Computed values

formula  symmetry  system  method  result
(10-10)-oriented Mg5Cu surface  P-62m, No. 189  13.8 Å thick film  r2SCAN meta-GGA  specific surface energy 0.89 J/m2
Nb2MoO8  P1, No. 1  -  DFT (PBEsol)  cell length a 3.845 Å; b lattice parameter 3.952 Å; lattice parameter c 10.28 Å
(11-20)-oriented ZrTiAs2 surface  R3m, No. 160  7.3 Å thick film  r2SCAN meta-GGA  DOS near EF (about ±0.2 eV) 0.556 states/eV per atom
ZrIrCu  Cmcm, No. 63  -  r2SCAN meta-GGA  formation enthalpy -0.65 eV/atom